Calculated properties

With r2SCAN meta-GGA, we obtain for rhombohedral dititanium oxide (#146) a magnetic moment per atom of 0.00 μB per atom.

With HSE06 hybrid DFT, we obtain for cubic LaPtSb (lanthanum platinum antimonide) (#216) a magnetic moment per atom of 0.00 μB per atom.

Calculations on PbZnF6 (R-3) with r2SCAN+rVV10 yield a magnetic moment per atom of 0.00 μB per atom.

With r2SCAN meta-GGA, we obtain for monoclinic silver vanadium oxide (#8) a magnetic moment per atom of 0.00 μB per atom.

Calculations on monoclinic I2Pb8Te7 (#12) with r2SCAN+rVV10 yield a magnetic moment per atom of 0.00 μB per atom.

Calculations on triclinic Sr(H2PO4)2·H2O (#2) with r2SCAN+rVV10 yield a magnetic moment per atom of 0.00 μB per atom.

With r2SCAN meta-GGA, we obtain for monoclinic As2NaO7Sc (#5) a magnetic moment per atom of 0.00 μB per atom.

With DFT (PBE), we obtain for monoclinic Mg2O5Sb2 (#15) a magnetic moment per atom of 0.00 μB per atom.

With DFT (PBE), we obtain for monoclinic lead tetrafluoride (#15) a magnetic moment per atom of 0.00 μB per atom.

Calculations on rhombohedral AgSn2As2 (silver tin arsenide) (#166) with r2SCAN meta-GGA yield a magnetic moment per atom of 0.00 μB per atom.

With r2SCAN+U, we obtain for orthorhombic chromium ferrite (#74) a magnetic moment per atom of 0.29 μB per atom. Experiment gives Fe2CrO4 (spinel, Fd-3m) a saturation moment per atom of 0.343 μB.

With r2SCAN meta-GGA, we obtain for tetragonal Cs-Sn compound CsSn (#88) a magnetic moment per atom of 0.00 μB per atom.